| Compound | System | Method | Remark | Nuclear quadrupole interaction constant C_Q(¹¹⁵In) [MHz] |
|---|---|---|---|---|
| amorphous InGaZnO4 | In atom (bonded to 4 O and 1 H; to 5 O without the defect; 2.00 Å from the defect) at an O vacancy holding one H (charge +1; as H on metal; the missing O was bonded to 3 In and 1 Zn; nearest metals Zn at 1.8 Å, In at 2.1 Å, In at 2.4 Å, In at 2.5 Å and Ga at 3.6 Å) | LAK on r2SCAN geometries | such values missed their lab check, which had only other elements; a learned potential made the glass; the sign means little, as η is near 1 | -250 |